Calculated properties

Zn-segregated Mo(110)/TiN(001) coincidence interface, most stable site, one solute atom per 0.84 nm², matched at 12:10 surface cells, rotated by 26.2°, TiN strained by -1.9% and -4.1% | DFT-r2SCAN (remark: an idealized interface, with no sites tried inside the TiN) | shortest Zn-Mo distance from the solute 2.50 Å | shortest Zn-Ti distance from the solute 2.55 Å | shortest Zn-N distance from the solute 3.35 Å | Bader charge of the Zn solute -0.74 e | Voronoi volume of the Zn solute 13.7 Å³